First-principles data

At the RPBE//rev-vdW-DF2 level, Al(C$_2$H$_5$)F$_2$/Ni$_2$Al$_3$(10$\bar{1}$1) (Al-terminated) (remark: the same calculation in rev-vdW-DF2 missed its lab check) shows an E$_{ads}$ (negative if bound) of -1.74 eV and a formation energy relative to Al(s), CH$_4$(g), HF(g) and H$_2$(g) of -2.68 eV.
At the HSE06 level, ruthenium at the aluminum position (Ru$_\text{Al}$) in wurtzite AlN in No. 186 (charge -2, spin 3/2, about C3v symmetry, nucleus: Al with 4 N at 1.88 to 1.89 Å, 5.23 Å from the atom with the most spin) (remark: the isotropic part lacks core polarization) shows a smallest-magnitude principal component of A(²⁷Al) of 1.90 MHz, an aluminum-27 A-tensor principal value ranked second by magnitude of 1.90 MHz and a largest-magnitude principal value of the ²⁷Al hyperfine tensor of 2.67 MHz.
According to RPBE on r2SCAN geometries, zinc at the phosphorus position (Zn$_\text{P}$) in MoP in No. 187 (remark: not checked against measurements) has a solution energy of Zn relative to bulk Zn and bulk P of 2.08 eV.
At the G0W0@ωB97X-D3(BJ)//ωB97X-D3(BJ) level, gaseous Hf(iPr)(NMe2)3 (name: tris(dimethylamido)(isopropyl)hafnium) (remark: not checked against measurements) shows an electron binding energy of occupied level 19, numbered downward from the highest with degenerate levels taken together of 23.7 eV, an electron binding energy of occupied level 20, numbered downward from the highest with degenerate levels taken together of 27.0 eV and an electron binding energy of occupied level 21, numbered downward from the highest with degenerate levels taken together of 39.1 eV.
At the LDA on r2SCAN+rVV10 geometries level, a ferroelectric o-phase (Pca21) ZrO$_2$ (001) layer between two grounded N-terminated MoN (0001) contacts (sharp-interface monodomain model, 8 cation planes, MoN (NiAs prototype) strained to the film's in-plane cell, cubic fluorite reference for P) (remark: the same calculation in HSE06 missed its lab check; the electrode is strained by up to 7.6%; an electrode reconstructed) shows a Schottky barrier for holes Φ$_{Bp}$ (P toward the contact) of 0.89 eV.
At the r²SCAN level, interstitial Ni at the Ga core of the 90° Shockley partial in GaAs in F-43m (Burgers vector 1/6⟨112⟩, line along ⟨110⟩, glide plane (111), core structure: glide set, with the double-period reconstruction, one defect per 16.0 Å of line) (remark: this method missed its lab check in Si; includes the potential of a charged line, which depends on the cell) shows a defect–dislocation interaction energy at E$_F$ = E$_g$/2 above the VBM, attraction counted as positive, charge +1 at the core and 0 in bulk of 0.91 eV and a segregation energy to the dislocation for charge state +1, sign chosen so that positive means attraction of 1.22 eV.
According to HSE06-D3(BJ)//r2SCAN+rVV10, the ligand transfer F* + BCl3 → Cl* + BFCl2, which hands Cl to the added Zn atom (originally bonded to 5 F) on ZnF2(110) with one added ZnF2 unit (1.65 nm² cell) (remark: r2SCAN+rVV10 missed its lab check on barriers) has an intrinsic activation energy (relative to the adsorbed reactant) of 0.18 eV, a saddle-point energy relative to the separated reactants of -1.36 eV and a transition-state energy relative to the adsorbed products of 0.12 eV.
At the RPBE//rev-vdW-DF2 level, the reaction SiH3Cl* → SiH2Cl* + H* on Si-terminated CoSi2(111) precovered with 2.7 Me-amd per nm² (1.49 nm² cell, Me-amd: N,N'-dimethylacetamidinate) (remark: the layer has a lower arrangement that the search missed; DFT didn't follow the whole path; the reactant is unbound in this method, so this means little) shows an activation energy from the adsorbed reactant of 0.21 eV.
At the r2SCAN+rVV10 level, the band of the O-H stretch of weakly hydrogen-bonded OH bonded to three La (the lower in wavenumber of 2 such; one mode per cell) on hydroxylated hexagonal La$_2$O$_3$(0001) surface with 10.0 OH/nm² (in-plane cell area of 1.2 nm²) (remark: such values missed their lab check in r2SCAN+rVV10; one of several forms of this termination) shows a harmonic vibrational wavenumber ν̃ of 3719 cm-1 and a harmonic band position after H → D exchange of 2707 cm-1.
At the transition-state theory on HSE06-D3(BJ)//r2SCAN+rVV10 with a ωB97M-V cluster correction level, the reaction N-H* + SiH3Me → N-SiH2Me* + H2 (first ligand exchange) on β-Si3N4(0001) with 6.0 NH2 and 6.0 NH per nm² (1.50 nm² cell) (remark: r2SCAN+rVV10 missed its lab check on barriers) shows a log10 k for the surface reaction of the adsorbed reactant (k in s⁻¹, 300 °C) of -1.3 and a log10 k for the surface reaction of the adsorbed reactant (k in s⁻¹, 400 °C) of 0.5.
At the optB88-vdW//rev-vdW-DF2 level, SiH$_2$I$_2$ on iPr-dad-precovered Co/Si-terminated CoSi(100) (0.6 iPr-dad/nm²) (1.56 nm² cell, iPr-dad: 1,4-diisopropyl-1,4-diazabutadiene) (remark: the same calculation in rev-vdW-DF2 missed its lab check on clean surfaces; an adsorbed state may be short-lived; it may split as it lands) shows an E$_{ads}$ (negative if bound) of -2.55 eV.
According to ωB97M-V without VV10//ωB97X-D3(BJ), gaseous NbF5(OMe2) (name: (dimethyl ether)pentafluoroniobium) has a net dipole moment of 4.85 D.
At the r2SCAN+rVV10 level, initially bare Cu(100), after adsorbing 3.9 S per nm² (1.01 nm² cell) shows a mean Bader charge per added sulfur atom bonded to 4 Cu of -0.68 e and a mean length of the S-Cu bonds formed by added S with Cu coordination number 4 of 2.252 angstrom.
At the r2SCAN+rVV10 level, the etch step (*Ge)(*Si)GeH2 + H(g) → (*Si)GeH3 + *Ge• (H• breaking the Ge-Ge back bond; once the site has reacted with 1 H2) on (100)-oriented Si$_{0.5}$Ge$_{0.5}$ with a 2×1 surface whose dimer atoms each carry one H (at a site with one Ge that starts bonded to H at 1.53, H at 1.54, Si at 2.39 and Ge at 2.43 Å, whose 2.43 Å bond breaks, 1.22 nm² cell) (remark: one random arrangement of the alloy) shows a change Δp in the outward component of the cell's electric dipole moment from the starting surface to the final state with products adsorbed of -0.03 e Å.
At the HSE06 on r2SCAN geometries level, a Zn atom (bonded to 4 O; 3.57 Å from the defect) at an O vacancy holding two H (charge +2; as one H on metal and a hydroxyl; the missing O was bonded to 3 Ga; nearest metals Ga at 1.8 Å, Ga at 2.0 Å, Ga at 2.2 Å, Ga at 3.1 Å and Zn at 3.6 Å) in amorphous Ga-Zn mixed oxide with a molar Ga-to-Zn ratio of 5:1 (remark: such values missed their lab check; a learned potential made the glass) shows a ⁶⁷Zn C_Q of -26.6 MHz.
According to GGA-PBEsol, a single Pt atom adsorbed at a close-packed step of Ag(100) (remark: the same calculation in r2SCAN+rVV10 missed its lab check on barriers; the adatom is metastable, as it's lower once it enters or rearranges the surface) has an E$_a$ for hopping on the upper terrace of 1.125 eV, a hop barrier for an adatom attached at the step's foot, moving along the step of 0.607 eV, an interlayer hopping barrier E$_a$, upper step edge → lower terrace of 1.517 eV, an ES barrier for descent by hopping, E$_{saddle}$(step) − E$_{saddle}$(terrace) of 0.392 eV, a descent saddle-point energy for the exchange mechanism, relative to the upper-edge adsorption site of 0.418 eV and an Ehrlich–Schwoebel barrier for exchange (step-descent saddle energy minus terrace saddle energy) of -0.708 eV.
At the r2SCAN ΔSCF on r2SCAN+rVV10 geometries level, a Cl atom (bonded to Ta, and to Hf of the surface) of intact adsorbed TaCl5 on fluorinated ($\bar{1}$11) surface of monoclinic HfO$_2$ with 18.3 F atoms per nm² (0.76 nm⁻² coverage) (remark: its lab check passed, but had no case like this; the surface is metastable, as it has a lower form; partly dissociated, with a bond stretched by over 18%; a bond of the surface opens) shows an E$_B$(Cl 2p3/2) (adsorbate-free surface E$_{vac}$ = 0, calibrated to one experimental line) of 206.15 eV.
At the PBEsol on HSE06 geometries level, the tantalum-vacancy pair (Ta$_\text{Hf}$–Vac$_\text{O}$) in ZrHfO$_4$ in No. 7 (polar orthorhombic phase, Hf and Zr in alternate (001) planes, charge -2, spin 1/2, on the O site with 1 Hf and 2 Zr at a mean 2.11 Å, about C1 symmetry, nucleus: Zr with 6 O at 2.16 to 2.46 Å and 1 Ta at 2.83 Å, 2.83 Å from the atom with the most spin) (remark: not checked against measurements) shows an e²qQ/h (⁹¹Zr) of -45.4 MHz.
At the r²SCAN level, cobalt diffusing by the vacancy mechanism in IrO$_2$ in No. 136 (Ir-site substitutional–vacancy pair, vacancy also on the Ir site) (remark: not checked against measurements; a lower path may be missing; activation energies built on it missed their lab check) shows an E$_m$ along [1$\bar{1}$0] of 4.30 eV, an upper limit on the migration energy for diffusion in all three dimensions of 4.49 eV and a maximum saddle-point energy of the dopant-moving jumps, with the lowest dopant–vacancy pair as zero of 2.36 eV.
According to r2SCAN with semicore states, an O atom (bonded to 4 In at 2.16 to 2.27 Å) in amorphous In-Ga mixed oxide with a molar In-to-Ga ratio of 1:1 (melt-quench model no. 8, without defects) (remark: such values missed their lab check; a learned potential made the glass) has a ¹⁷O C_Q of 2.68 MHz.
According to ωB97X-D3(BJ), the product complex of the gas-phase ligand exchange WO2(C2H5)Cl + Zn(C2H5)2 → WO2(C2H5)2 + Zn(C2H5)Cl (singlet) has an entropy minus the summed entropies of the isolated reactants, all at 1 bar and 298 K of -193.8 J/(mol K), an O–Zn bond length (additional bond between the reactants) of 1.97 angstrom, a bond order (Mayer) of the additional O···Zn bonding interaction between the reactants of 0.49 and a Hirshfeld charge of the first reactant fragment of -0.24 e.
According to HSE06, the carbon-calcium pair (C$_\text{O}$–Ca$_\text{Zr}$) in monoclinic ZrO$_2$ (charge -1, spin 1/2, on the O site with 3 Zr at a mean 2.09 Å, about C1 symmetry, nucleus: Zr with 6 O at 2.05 to 2.31 Å and 1 C at 2.25 Å, 2.25 Å from the atom with the most spin) (remark: the sign means little, as η is near 1) has an e²qQ/h (⁹¹Zr) of -27.8 MHz and a quadrupolar asymmetry parameter η$_Q$ of 0.96.
According to HSE06, the carbon-phosphorus pair (C$_\text{Si}$–P$_\text{Si}$) in 4H-SiC (most stable geometry for each charge state) (remark: not checked against measurements) has a relaxation volume for q = -1, E$_F$ at the VBM of -7.0 Å3, a relaxation volume for q = -1, E$_F$ at the CBM of -7.4 Å3, a biaxial strain coefficient of the formation energy ((001) plane, tensile strain positive) in charge state -1, Fermi energy at the valence-band maximum of 139 meV/%, a strain sensitivity of the defect formation energy under [100] uniaxial tensile stress, signed minimum over orientations (q = -1, Fermi level at VBM) of -19 meV/% and a maximum strain derivative of the defect formation energy over orientations, uniaxial tension along [100], charge state -1, Fermi level at the VBM of 175 meV/%.
At the LAK on r2SCAN geometries level, Be-doped InAlP$_2$ (P-4m2, 1.4×10²¹ cm⁻³, 12.5% of Al sites substituted) (ordered alloy, periodic dopants in charge state q = 0, undoped lattice parameters from r2SCAN, w/o SOC) (remark: not checked against measurements) shows a carrier group velocity at the Fermi surface divided by that of the pristine host band, corrected for the array's zone folding of 1.01, an unfolded spectral weight at the Fermi wave vector k$_F$ of 93 %, a Be character of the band at the Fermi surface of 1.3 % and a projected weight of the undoped band on the atom to be replaced, at the Fermi surface of 0.7 %.